First-principles data

* [Hf(C6H8N3O2)(OH)3(H2O)] in water, capped octahedral, singlet, ligand bound by 1 amine N, 1 carboxyl O and 1 ring N, protonated at ring N; ligand, in any protonation state: L-histidinate: ωB97M-V/SMD//B3LYP-D4 with no outer waters intrinsic atomic orbital (IAO) charge of the Hf atom 1.66 e, intrinsic atomic orbital charge on the L-histidinate ligand -0.27 e, average IAO charge per hydroxide ligand -0.52 e, sum of IAO atomic charges over the coordinated water molecule 0.16 e, intrinsic atomic orbital (IAO) charge of the most positive hydrogen 0.427 e